Computed values

Zn(NH3)I (C2/m) / the Wannier-Mott model (on r2SCAN's masses and permittivity) / binding energy of the exciton by the Wannier-Mott model 0.263 eV / radius of the exciton by the Wannier-Mott model 7.7 Å
RbSnI3 (R3c) / the Wannier-Mott model (on r2SCAN's masses and permittivity) / binding energy of the exciton by the Wannier-Mott model 0.024 eV / radius of the exciton by the Wannier-Mott model 45.4 Å
WO2Br2 (Cc) / the Wannier-Mott model (on r2SCAN's masses and permittivity) / binding energy of the exciton by the Wannier-Mott model 0.212 eV / radius of the exciton by the Wannier-Mott model 6.7 Å
Li3PS4 (I-43m) / the Wannier-Mott model (on r2SCAN's masses and permittivity) / binding energy of the exciton by the Wannier-Mott model 0.208 eV / radius of the exciton by the Wannier-Mott model 7.4 Å
LiCuS (Cmme) / the Wannier-Mott model (on r2SCAN's masses and permittivity) / binding energy of the exciton by the Wannier-Mott model 0.178 eV / radius of the exciton by the Wannier-Mott model 7.5 Å
LiCeNS (P4/nmm) / the Wannier-Mott model (on r2SCAN's masses and permittivity) / binding energy of the exciton by the Wannier-Mott model 0.128 eV / radius of the exciton by the Wannier-Mott model 6.8 Å